A surface Re atom (bonded to 9 Re, and to C and Si of the adsorbate; 0.1 Å above the adsorbate-free surface's top heavy atom) beside the adsorbed product of the step SiMe3(NMe2) → SiMe3* + NMe2* on Re(0001) (clean surface) (coverage 0.95 per nm²) was studied in PBEsol ΔSCF on r2SCAN+rVV10 geometries (remark: its lab check passed, but had no case like this; the product may have lower forms), where its Re 4f7/2 binding energy (referenced to the Fermi level, calibrated to one measured line) equals 40.42 eV and its binding energy offset of the rhenium 4f7/2 photoemission peak from the substrate's own peak equals -0.02 eV.